formula & symmetry & theory & result \\
\hline
Mg$_{2}$PdSi & #216 & r2SCAN & mean absorption of a small sphere in water from 700 to 1350 nm 3.9 μm² per μm³; mean absorption of a small sphere in water from 400 to 700 nm 9.5 μm² per μm³ \\
GaGeSe & #164 & HSE06 & calculated band gap 1.0 eV \\
Ca$_{2}$C & #12 & PBEsol & logarithmic mean energy of the phonons that couple 19.1 meV; product of λ and the phonons' mean square energy 365 meV² \\
LiMgCdSn & F-43m & PBEsol & formation energy -0.2 eV per atom \\
CsTaS$_{3}$ & #36 & HSE06 & calculated least direct gap 1.26 eV \\
Li$_{2}$OsIr$_{4}$Zn & #187 & r2SCAN & formation energy -0.1 eV per atom \\
Ba$_{2}$AuBO$_{3}$ & #164 & r²SCAN+rVV10 & magnetic moment 0.0 μB per atom \\
VPt3 & Pm-3m & r2SCAN & density 17.83 g/cm³; energy above competing phases -22 meV/atom; cohesive energy 5.95 eV/atom; states at Fermi level 0.95 per eV per atom \\
Cu2BrCl & R-3m & r2SCAN & electronic permittivity 6.44; lowest optical vibration at Γ -76 cm⁻¹; highest vibration at Γ, with the longitudinal shift 192 cm⁻¹ \\
NaCaPt$_{2}$P$_{2}$ & #187 & r²SCAN+rVV10 & volume 20 Å³ per atom \\
hexagonal Na$_{3}$Bi & #194 & r²SCAN+rVV10 & magnetic moment 0.0 μB per atom \\
RaBaBi & I4/mmm & r²SCAN+rVV10 & magnetic moment 0.0 μB per atom \\